Simulation summary

Compound  Space group  Case  Method  Result
beta-silicon nitride  -  P(Si)–C(N) pair, charge +1, spin 1/2, on the N site with 3 Si at a mean 1.73 Å, about Cs symmetry, nucleus: Si with 3 N at 1.72 to 1.73 Å and 1 C at 1.84 Å, 1.84 Å from the atom with the most spin, mean of 2 alike  DD-PBE0 on HSE06 geometries  net spin within the atom's Voronoi cell 0.009 electrons
diamond cubic Si  Fd-3m  interstitial Ru, charge 0, spin 1, about Td symmetry, nucleus: Si with 4 Si at 2.35 to 2.36 Å, 4.52 Å from the atom with the most spin, mean of 12 alike  HSE06  net spin within the atom's Voronoi cell 0.014 electrons; atomic s spin population ρs (PAW sphere) 0.002 electrons; p-projected spin magnetization within the atom's PAW sphere 0.005 electrons